Computed values

Th2Fe3B6 (Cmmm), (221) slab, non-spin-polarized by r2SCAN → E_vac − EF 3.59 eV
AgAu8 (I4/mmm), (301) slab by r2SCAN → E_vac − EF 5.14 eV
tetragonal WSi2 (I4/mmm), (103) surface by r2SCAN → E_vac − EF 4.55 eV; vs experiment: WSi2 (I4/mmm): work function 4.62 eV
PbInTe2 (R-3m), (11-26) slab by r2SCAN+rVV10 → E_vac − EF 4.29 eV
TiP-type ZrAs, (10-12) slab by r2SCAN+rVV10 → E_vac − EF 3.40 eV
perovskite CdVO3, (120) slab by r2SCAN → E_vac − EF 4.48 eV
Lu3Pd (Pnma), (031) slab by r2SCAN → E_vac − EF 3.48 eV
Nb5C2 (C2/c), (31-1) slab by LDA → E_vac − EF 3.55 eV
YZrGa (I4/mmm), (001) slab by PBEsol → E_vac − EF 2.95 eV
Cu3Au4 (I4/mmm), (103) slab by RPBE → E_vac − EF 4.61 eV
YIrCu (Pnma), (210) slab by r2SCAN+rVV10 → E_vac − EF 3.88 eV
Ru3Si (P4/mmm), (001) slab by r2SCAN → E_vac − EF 4.66 eV
Er3Mn2Co7 (R-3m), (0001) slab by r2SCAN → E_vac − EF 2.88 eV
Mg2Rh3Si (Cmmm), (010) slab by r2SCAN → E_vac − EF 4.12 eV
BaCuZn2 (Cmcm), (010) slab by r2SCAN → E_vac − EF 1.94 eV
Ba2AlGe2 (C2/m), (100) slab by r2SCAN → E_vac − EF 2.28 eV
Ti4CN3 (R-3m), (01-18) slab by PBEsol → E_vac − EF 3.21 eV
Co2GaSn (Fm-3m), (210) slab by r2SCAN → E_vac − EF 4.43 eV
Ca2Pt4Al3 (Cmce), (021) slab by r2SCAN → E_vac − EF 3.47 eV
Pd2Si (P-62m), (30-32) surface by r2SCAN → E_vac − EF 4.73 eV; vs experiment: Pd2Si (P-62m): work function 5.1 eV (approximate mid-value of reported values)
ZrPt2In7 (I4/mmm), (105) surface by r2SCAN → E_vac − EF 4.15 eV
A15 Zr3Sn (Pm-3n), (111) slab by r2SCAN → E_vac − EF 3.58 eV
CoNiSi (Pnma), (100) slab by r2SCAN → E_vac − EF 4.41 eV
PdAu2Te6 (P-31m), (2-1-11) slab by optB86b-vdW → E_vac − EF 5.05 eV